Computed values

VSn2PtSe8 in P3m1 (-0.8% uniaxial strain along [0001]) was studied in MS-PBEl, where its computed VBM–CBM gap equals 0.0 eV.